r2SCAN run on RhTiZr (#129) finished: absorption of a small sphere in water (400 to 700 nm) = 13 μm²/μm³, absorption of a small sphere in water (700 to 1350 nm) = 4.0 μm²/μm³
r2SCAN run on Sr2Ag3Sn6 (P-62m) finished: absorption of a small sphere in water (400 to 700 nm) = 12 μm²/μm³, absorption of a small sphere in water (700 to 1350 nm) = 4.5 μm²/μm³